With GGA-PBEsol, we obtain for TaNb2AlCN3 (Pmm2) (remark: doubtful: it includes the strain energy of another functional's geometry) a mixing enthalpy with respect to Pmm2 Nb₃AlCN₃ and Pmm2 Ta₃AlCN₃ of 7.690 meV atom⁻¹.